{"compound": "Hf4TeSe6S", "space_group": "P3m1", "method": "PBE+D3(BJ)", "density [g/cm^3]": 7.546, "average nearest-neighbor distance [Å]": 2.632, "lattice parameter a [Å]": 7.445, "c lattice constant [Å]": 6.178, "average bond length from S to its 3 closest atoms [Å]": 2.525, "average bond length from Te to its 3 closest atoms [Å]": 2.872}
{"compound": "NiMnSeTe", "space_group": "No. 156", "system": "P on the Te site, P doping level: 16.7%", "method": "PBE", "lattice parameter a [Å]": 3.831, "c lattice constant [Å]": 5.717, "doped-site bond distance d_avg, averaged over the 6 nearest neighbours [Å]": 2.318, "ΔV/V (per-atom volumes) [%]": -3.594}
{"compound": "CoAu intermetallic", "space_group": "No. 123", "method": "SevenNet-0 (machine-learned potential)", "remark": "doubtful: the cell and its end members may not have kept one structure", "enthalpy of mixing ΔH_mix with respect to pure Fm-3m gold and Fm-3m cobalt [meV/atom]": 331.2}
{"compound": "TiSiO4", "space_group": "No. 3", "method": "LDA", "calculated max. energy gap near E_F [eV]": 3.893, "calculated HOMO-LUMO energy gap ΔE_HL [eV]": 3.893}
{"compound": "WSeTe", "space_group": "No. 164", "system": "two-dimensional structure, number of layers: 2", "method": "GLLB-SC", "CBM effective mass [m0]": 0.36}
{"compound": "Mg2ZnO3 (magnesium zinc oxide)", "space_group": "No. 164", "system": "Cu on the Mg site (site 3 of 3), on 1 of 16 sublattice sites", "method": "PET-OMat-S (machine-learned potential)", "energy of substitution [eV]": 4.77}
{"compound": "(110) thortveitite-type V2Cd2O7 surface", "system": "5.5 Å slab", "method": "r2SCAN", "electron affinity χ [eV]": 4.65}
{"compound": "Ti6BGaSi", "space_group": "No. 174", "method": "LDA", "remark": "doubtful", "density of states N(E) averaged over approximately E_F ± 0.4 eV [states/eV per atom]": 0.910}
{"compound": "(001) cotunnite-type ThS2 surface", "system": "17.1 Å slab", "method": "PBEsol", "average nearest-neighbor distance [Å]": 2.775, "slab thickness d between the centres of the outermost atoms [Å]": 15.80, "shortest interatomic contact [Å]": 2.716}
{"compound": "cubic BaSnO3", "space_group": "Pm-3m", "system": "In substituting for Sn, 1 in 8", "method": "PBEsol", "lattice parameter a [Å]": 4.151, "doped-site bond distance d_avg, averaged over the 6 nearest neighbours [Å]": 2.135, "ΔV/V (per-atom volumes) [%]": 1.203}
{"compound": "Ge3N4", "space_group": "No. 159", "system": "neutral Cu in an interstitial position, 28-site supercell", "method": "PBEsol", "max. displacement of host atoms [Å]": 0.288}
{"compound": "Co3RuSi8 (cobalt ruthenium silicide)", "space_group": "No. 221", "method": "PBEsol", "density of states N(E) averaged over approximately E_F ± 0.4 eV [states/eV per atom]": 0.409}
{"compound": "In2CdSe2S2", "space_group": "No. 5", "method": "HSE06", "calculated band gap [eV]": 2.14, "measured": "In2CdSe2S2 (phase not stated): band gap 1.95 eV (298 K)"}
{"compound": "SnMgO2 (tin magnesium oxide)", "space_group": "No. 39", "system": "two-dimensional structure, number of layers: 2", "method": "LDA", "remark": "doubtful: the cell isn't fully relaxed", "harmonic mean of the directional hole effective masses [m0]": 0.938}
{"compound": "In2GaAlO6", "space_group": "Cm", "method": "PBEsol", "calculated band gap [eV]": 1.74}
{"compound": "MoWGeSi3", "space_group": "No. 38", "method": "PET-MAD-S 1.6 (machine-learned potential)", "volume [A^3/atom]": 13.7}
{"compound": "NaBi intermetallic", "space_group": "No. 123", "system": "neutral Bi self-interstitial, 32-atom supercell, Bi-rich conditions", "method": "LDA", "remark": "doubtful: it includes the strain energy of another functional's geometry", "formation enthalpy [eV]": 1.24}
{"compound": "PtZnGa2Al2 intermetallic", "space_group": "No. 160", "method": "PW91", "calculated band gap [eV]": 0.00}
{"compound": "C", "space_group": "No. 166", "method": "rVV10", "lattice parameter a [Å]": 2.470, "c lattice constant [Å]": 20.63}
{"compound": "Ir4Al3Ga intermetallic", "space_group": "No. 229", "method": "r²SCAN+rVV10", "remark": "doubtful", "density of states N(E) averaged over approximately E_F ± 0.4 eV [states/eV per atom]": 0.257}
{"compound": "Ru", "system": "film with its surfaces parallel to the (0001) planes, approx. thickness 8 Å, Fe instead of the outermost Ru", "method": "PBEsol", "density of states N(E) averaged over approximately E_F ± 0.2 eV [states/eV per atom]": 1.407, "spin polarization around the Fermi energy [%]": -43.70, "highest spin magnetic moment among all atomic sites [μ_B]": 2.560}
{"compound": "Cu2OSe", "space_group": "C2", "system": "P substituting for Se, 1 in 8", "method": "LDA", "density of states N(E) averaged over approximately E_F ± 0.4 eV [states/eV per atom]": 0.382}
{"compound": "(100) O'3-NiNaO2 surface", "space_group": "No. 12", "system": "5.0 Å slab", "method": "optB88-vdW", "net magnetization [Bohr magnetons per atom]": 0.25}
{"compound": "SnPb5S4Se2", "space_group": "No. 1", "method": "PBEsol", "calculated HOMO-LUMO energy gap ΔE_HL [eV]": 0.036}